First-principles data

Pt_3 on clean InP(110), best structure found, including reacted configurations by rev-vdW-DF2 (remark: the same calculation in r2SCAN+rVV10 missed its lab check; may include a change of the surface itself; an atom lies within the surface; it reacts with the surface, and a lower structure may well be missing; the program warned about an electronic state) → average binding energy per atom of the supported cluster, free-atom reference (positive = bound) 6.16 eV
a 3-atom Pt cluster on monolayer MoTe2, lowest form found, unreacted with the surface by rev-vdW-DF2 (remark: the same calculation in r2SCAN+rVV10 missed its lab check; the program warned about an electronic state) → average binding energy per atom of the supported cluster, free-atom reference (positive = bound) 3.80 eV
Pt_2 on clean rutile TiO<sub>2</sub>(110), most stable configuration found, no reaction with the surface by rev-vdW-DF2 (remark: the same calculation in r2SCAN+rVV10 missed its lab check; the program warned about an electronic state; depends on the slab's thickness) → average binding energy per atom of the supported cluster, free-atom reference (positive = bound) 3.18 eV
a 6-atom Bi cluster on monolayer 1T-SnS2, lowest form found, unreacted with the surface by PBEsol (remark: the same calculation in r2SCAN+rVV10 missed its lab check) → average binding energy per atom of the supported cluster, free-atom reference (positive = bound) 2.52 eV, binding energy relative to separate adsorbed clusters of 4 and 2 atoms (positive if bound) 1.40 eV, binding energy relative to separate adsorbed clusters of 3 and 3 atoms (positive if bound) 1.42 eV
cluster of 5 Sn atoms on a 1L h-BN sheet, most stable configuration found, no reaction with the surface by PBEsol (remark: the same calculation in r2SCAN+rVV10 missed its lab check; the program warned about an electronic state) → average binding energy per atom of the supported cluster, free-atom reference (positive = bound) 2.74 eV
Pt_4 on hydroxylated m-HfO<sub>2</sub>(-111) (2.3 terminal and 2.3 bridging OH groups per nm²), most stable configuration found, no reaction with the surface by PBEsol (remark: the same calculation in r2SCAN+rVV10 missed its lab check; the program warned about an electronic state) → average binding energy per atom of the supported cluster, free-atom reference (positive = bound) 4.51 eV
6-atom Bi nucleus on a substrate-free MoS<sub>2</sub> monolayer with one S vacancy for every 16 top S sites, most stable configuration found, no reaction with the surface by HSE06+D3(BJ)//r²SCAN+rVV10 (remark: the same calculation in r2SCAN+rVV10 missed its lab check) → average binding energy per atom of the supported cluster, free-atom reference (positive = bound) 2.77 eV